| Compound | Space group | System | Method | Remark | Top optical phonon [cm-1] |
|---|---|---|---|---|---|
| tetragonal Mo6Mn4CoPd | I4/mmm, tetragonal | in the V6Mn4CoPd lattice | PET-OMat-S (machine-learned potential) | without LO-TO splitting | 349 |
| monoclinic LaYTa2O8 | P2, monoclinic | -2.4% isotropic strain within the (001) plane | r2SCAN meta-GGA | without LO-TO splitting | 825 |
| tetragonal Ti4PtLi | P4/mmm, tetragonal | -1.6% isotropic strain within the (110) plane | GGA-PBEsol | without LO-TO splitting | 409 |
| trigonal BaZnOSe | P3m1, trigonal | in the BaZnOTe lattice | PET-MAD-S 1.6 (machine-learned potential) | without LO-TO splitting | 504 |
| rhombohedral BeCd3SeTe3 | R3m, rhombohedral | - | GGA-PBEsol | without LO-TO splitting | 476 |
| cubic Zr3As4 | I-43d, cubic | - | PET-OMat-S (machine-learned potential) | without LO-TO splitting | 199 |
| tetragonal Nb2Co | I4/mcm, tetragonal | +3% isotropic strain within the (110) plane | PET-OMAD-S (machine-learned potential) | without LO-TO splitting | 258 |
| tetragonal Mg3Y2Mn | P4/mmm, tetragonal | - | MACE-MPA-0 (machine-learned potential) | without LO-TO splitting | 209 |